DFT results

r2SCAN meta-GGA run on amorphous InGaZnO4 of low density (5.53 g/cm³), O atom (bonded to 1 In and 3 Zn; 2.77 Å from the defect) at an O vacancy (charge 0; the missing O was bonded to 2 Ga and 3 Zn; nearest metals Zn at 1.7 Å, Ga at 1.7 Å, Ga at 2.3 Å, Zn at 2.4 Å and Zn at 2.5 Å) (remark: such values missed their lab check; a learned potential made the glass) finished: ¹⁷O C_Q = 1.85 MHz, electric field gradient asymmetry parameter = 0.80